Computed values

At the r²SCAN molecular dynamics level, one impact of a neutral 50 eV Ar atom on β-phase Si<sub>3</sub>N<sub>4</sub>(0001), clean and reconstructed (incident at 75° from the normal, on a line that passes 0.98 Å from N at the top and 1.38 Å from Si 0.6 Å below the top, slab at 0 K, depths below the host's highest atom, negative above it) (remark: one trajectory, not a mean) shows a substrate kinetic energy E<sub>k</sub> at 169.7 fs of 3.96 eV.
At the r²SCAN molecular dynamics level, one impact of a neutral 25 eV Ar atom on (100) face of MgO with no adsorbed species (incidence angle 0°, b = 1.09 Å from the top O and b = 1.11 Å from the top Mg, T<sub>slab</sub> = 0 K, depth below the uppermost host atom, negative above) (remark: the total energy wasn't well conserved; one trajectory, not a mean) shows a substrate kinetic energy E<sub>k</sub> at 38.1 fs of 10.86 eV, a substrate kinetic energy E<sub>k</sub> at 79 fs of 5.65 eV, a substrate kinetic energy E<sub>k</sub> at 129.9 fs of 8.48 eV, a substrate kinetic energy E<sub>k</sub> at 154.5 fs of 8.38 eV, a substrate kinetic energy E<sub>k</sub> at 165.7 fs of 8.36 eV and a substrate kinetic energy E<sub>k</sub> at 188.1 fs of 7.55 eV.
At the r²SCAN molecular dynamics level, one impact of a neutral 25 eV H atom on amorphous SiO<sub>2</sub> with Si-CH<sub>3</sub> at a density of 4.1 nm⁻² (polar angle 0°, incoming line 0.98 Å from H (1.2 Å above top) and 1.54 Å from H (1.4 Å above top), 0 K substrate, depths below the host's highest atom, negative above it) (remark: one trajectory, not a mean; a learned potential made the glass) shows a substrate kinetic energy E<sub>k</sub> at 5.7 fs of 0.04 eV, a substrate kinetic energy E<sub>k</sub> at 6.6 fs of 0.06 eV, a substrate kinetic energy E<sub>k</sub> at 11.2 fs of 0.08 eV, a substrate kinetic energy E<sub>k</sub> at 15.9 fs of 0.11 eV, a substrate kinetic energy E<sub>k</sub> at 17.5 fs of 0.30 eV and a substrate kinetic energy E<sub>k</sub> at 19.3 fs of 0.92 eV.
At the r²SCAN molecular dynamics level, one impact of a neutral 15 eV Ar atom on F-modified Si(100) (13.5 F nm⁻² added to the bare p(2×2) buckled-dimer reconstruction) (incident normal to the surface, aimed at a point 0.1 Å from the highest Si atom, on a line 1.30 Å from F 0.8 Å above the top and 1.50 Å from F 0.6 Å above the top, slab at 0 K, depths below the host's highest atom, with negative values above it) (remark: the total energy wasn't well conserved; one trajectory, not a mean) shows a substrate kinetic energy E<sub>k</sub> at 75.4 fs of 4.79 eV, a substrate kinetic energy E<sub>k</sub> at 96.4 fs of 5.00 eV, a substrate kinetic energy E<sub>k</sub> at 117.4 fs of 4.96 eV, a substrate kinetic energy E<sub>k</sub> at 158.2 fs of 4.61 eV and a substrate kinetic energy E<sub>k</sub> at 280.3 fs of 5.74 eV.